Calculated properties

monoclinic Co4NiPt4Cu (#8), at p = 3 GPa
functional: HSE12s
net magnetization: 1.09 μ_B/atom

tetragonal Ti2Co4GeAl (#123)
functional: DFT-PBEsol
net magnetization: 0.25 μ_B/atom

monoclinic AmS2 (#11)
functional: DFT-PBEsol
remark: not the ground state
net magnetization: 0.00 μ_B/atom

tetragonal Rb2MoOCl5 (#107), +2% biaxial strain in (110), no Poisson relaxation
functional: OFR2
net magnetization: 0.11 μ_B/atom

cubic Ba2FeTaO6 (#225), P4/mmm ordering, 100% unlike pairs
functional: DFT-PBEsol
remark: not the ground state
net magnetization: 0.50 μ_B/atom

trigonal BaIrSiO6 (#149), +6.75% shear deformation between [0001] and [11-20]
functional: v2-sregTM
net magnetization: 0.30 μ_B/atom

hexagonal Mn2Co3Si (#194), same cell size and shape as Ti2Co3Si
functional: PBEsol+SOC
net magnetization: 1.62 μ_B/atom

tetragonal NpIr2Si2 (#129)
functional: r2SCAN+SOC
remark: not the ground state
net magnetization: 0.67 μ_B/atom